Computed values

Pd segregant at the Ti-terminated Rh(111)/TiN(111) coincidence interface, one solute atom per 1.00 nm², matched at 16:13 surface cells, rotated by 13.9°, TiN strained by -0.4% and -0.4%; r2SCAN (remark: not checked against measurements; an idealized interface, with no sites tried inside the TiN; the conductor would break within itself first); free-surface segregation energy of a substitutional solute in bulk rhodium, segregated to the TiN fracture surface (negative if bound): -0.96 eV